{"compound": "Bi2TaSbO8", "space_group": "P2/c", "method": "r2SCAN", "E_f [eV atom⁻¹]": -1.8}
{"compound": "Hf2MoSe3Te3", "space_group": "P3m1", "method": "LDA", "cell volume per atom [Å³ per atom]": 24}
{"compound": "C14H12O8S4", "space_group": "P-1", "method": "r2SCAN+D3(BJ)", "remark": "doubtful: the result may have an error that comes from the set-up or the analysis", "average electron effective mass [m_e]": 3.14}
{"compound": "Bi4P2Se3", "space_group": "P-3m1", "method": "HSE12", "calculated bandgap energy [eV]": 0.9}
{"compound": "Fe14MnCo", "space_group": "I4/mmm", "method": "PBEsol", "total magnetic moment per atom [μB/atom]": 2.1}
{"compound": "CuAuInAlTe4", "space_group": "I-4", "system": "under biaxial strain of +1.6% in the (110) plane, other dimensions fixed", "method": "HSE06", "avg. NN distance rNN [Å]": 2.679, "shortest Au nearest-neighbour distance [Å]": 2.762, "longest center-to-vertex distance in the Au coordination polyhedron [Å]": 2.770}
{"compound": "Mg6MnAs2", "space_group": "P-62m", "system": "P-62m ordered phase, 42% dissimilar pairs", "method": "HSE06", "remark": "not the ground state", "total magnetic moment per atom [μB/atom]": 0.5}
{"compound": "MoCo4Ga3", "space_group": "I4/mmm", "method": "PET-OMat-S (machine-learned potential)", "bulk modulus K [GPa]": 170}
{"compound": "Ni3AuSn2Sb", "space_group": "Cm", "system": "ε_biax = +1% in the (001) plane", "method": "HSE06", "calculated bandgap energy [eV]": 0.0}
{"compound": "Li2ReS3", "space_group": "R-3c", "method": "r2SCAN", "D(E) averaged from about 0.4 eV below to about 0.4 eV above EF [states/eV per atom]": 0.462}
{"compound": "Bi2Se3", "space_group": "R-3m", "system": "2 GPa", "method": "LAK", "D(E) averaged from about 0.2 eV below to about 0.2 eV above EF [states/eV per atom]": 0.139}
{"compound": "Ag3HfF7", "space_group": "Cm", "system": "uniaxially strained by +1.2% along [100]", "method": "PBEsol", "E_strain [meV atom⁻¹]": 0.305, "axial stress under uniaxial loading (tensile positive) [GPa]": 0.439}
{"compound": "Sc4Sn3Ge", "space_group": "Pmm2", "system": "uniaxially strained by -3% along [001]", "method": "AM05", "calculated bandgap energy [eV]": 0.0}
{"compound": "SrNb2O6", "space_group": "Pbcn", "method": "MACE-MPA-0 (machine-learned potential)", "lowest optical phonon frequency at Γ (imaginary shown as negative) [cm⁻¹]": 55.15}
{"compound": "Cd3Be2Se5", "space_group": "Imm2", "method": "LDA", "average electron effective mass [m_e]": 0.12}
{"compound": "Ge2SnSeTe2", "space_group": "Immm", "method": "PBEsol", "remark": "without LO-TO splitting", "highest Γ-point phonon frequency [cm⁻¹]": 140}